Simulation summary

- W2MoTe6, atomically thin sheet: GGA-PBEsol electron affinity 3.66 eV
- Ge2Bi3SbTe8, atomically thin sheet, both in-plane lattice constants changed by -1.5%: GGA-PBE E_vac − E_VBM 4.94 eV
- In2TeSe, sheet: SCAN (remark: doubtful) E_vac − E_VBM 5.85 eV
- FeMnAs in P4_2/nmc, at the lattice parameters of LiMnAs: GGA-PBE near-Fermi-level density of states (DOS, window half-width ≈ 0.4 eV) 0.678 states/eV per atom, spin polarisation near the Fermi level -59.27 %, maximum atom-resolved spin moment 4.182 Bohr magnetons [experiment: unstrained FeMnAs (P4/nmm): ordered moment 3.6 μB (for Mn, neutron diffraction)]
- fluorite-type PtGa2 in Fm-3m: LDA near-Fermi-level density of states (DOS, window half-width ≈ 0.2 eV) 0.372 states/eV per atom, mean Fermi speed 10.77 10⁵ m/s
- Ge2CSe6 in C222: MACE-MPA-0 (machine-learned potential) (remark: doubtful: it relaxed to a cell whose proportions differ from the given one's by over 8%; without LO-TO splitting) highest-frequency Γ mode without LO–TO splitting 398 cm⁻¹
- wurtzite CdSe in P63mc, +1.5% uniaxial strain along [0001]: bond-order (force field) (remark: without LO-TO splitting) highest-frequency Γ mode without LO–TO splitting 226 cm⁻¹
- ZrSnS4 in Imma: GGA-PBE calculated minimum direct band gap 0.323 eV